Simulation summary

Crystal, Case, Method, Remark, Result
free-standing brookite TiO2(100) slab with 6 cation layers, "H2O adsorbed on both surfaces at 1 per 28 Å² each, indexed to lattice parameters 9.2, 5.4 and 5.1 Å", one-shot HSE06 on r2SCAN+rVV10 orbitals and geometries, not checked against measurements; sensitive to the arrangement of H; one-shot gaps come out too wide in this compound; the k-mesh can miss a band edge, E_vac − E_CBM(bulk) averaged over both faces 3.90 eV
free-standing (101) slab of polar orthorhombic (Pca21) Hf0.5Zr0.5O2 with 8 cation layers, "polarization along c, alternating Hf and Zr planes, 1 O per 37 Å² cell on each surface replaced by 2 F each", one-shot HSE06 on r2SCAN+rVV10 orbitals and geometries, not checked against measurements; it may have no barrier to the lower form; only metastable; the k-mesh can miss a band edge, E_ea relative to the bulk conduction-band edge (positively polarised face) 2.53 eV; bulk-referenced electron affinity (negative polarization face) 4.39 eV
free-standing rutile (P42/mnm) SnO2(110) slab with 4 cation layers, "biaxially strained by -2%, no adsorbates", one-shot HSE06 on r2SCAN+rVV10 orbitals and geometries, not checked against measurements; a one-shot gap may be too wide; the k-mesh can miss a band edge, χ (mean of both faces) 6.20 eV; calculated electronic band gap (counting any surface states) 2.72 eV
free-standing (101) slab of polar orthorhombic (Pca21) ZrO2 with 4 cation layers, "uncapped clean surfaces, c-axis polar", HSE06 on r2SCAN+rVV10 geometries, not checked against measurements; the k-mesh can miss a band edge, E_ea relative to the bulk conduction-band edge (positively polarised face) 1.01 eV; bulk-referenced electron affinity (negative polarization face) 2.06 eV
"m-HfO2 (010) slab in vacuum (P21/c, 6 cation layers)", "biaxially strained by +3%, no adsorbates", one-shot HSE06 on r2SCAN+rVV10 orbitals and geometries, not checked against measurements; the k-mesh can miss a band edge, E_vac − E_CBM(bulk) averaged over both faces 3.10 eV
a free-standing (100) film of 4 cation layers cut from rock salt (Fm-3m) AlN, bare, r2SCAN+rVV10, not checked against measurements; the k-mesh can miss a band edge, E_vac − E_CBM(bulk) averaged over both faces -0.75 eV
"freestanding (01-12)-oriented α-Al2O3 (corundum structure, R-3c) film 7 cation layers thick", "clean slab, indexed to a 4.8 × 4.8 × 13.0 Å bulk cell", one-shot HSE06 on r2SCAN+rVV10 orbitals and geometries, not checked against measurements; the k-mesh can miss a band edge, "electron affinity (E_vac − bulk E_C), higher-E_vac face 1.87 eV; electron affinity E_vac − E_C (bulk E_C, lower of the two faces' vacuum levels) -0.01 eV"